Simulation summary

Crystal  Symmetry  Theory  Remark  Formation energy [eV per atom]
Cu₂PtTi  Cmcm  LAK  doubtful: it includes the strain energy of another functional's geometry  -0.41
Al₂AuAgLa₈  I4/mmm  PET-OMat-S (machine-learned potential)  -  -0.27
SnIn₂Rh₂  P-3m1  mBEEF  -  -0.51
MgNi2Al  P63/mmc  rev-vdW-DF2  -  -0.36
Ti2PdB2  Cmmm  hybrid DFT (HSE06)  -  -0.92
ordered TiGe₀.₅Si₁.₅  Cm  DFT-PBEsol  -  -0.45
Nb3Au2  I4/mmm  hybrid DFT (HSE06)  -  -0.19
Al₆P₂AsSb₃  P3m1  r2SCAN+D3(BJ)  -  -0.37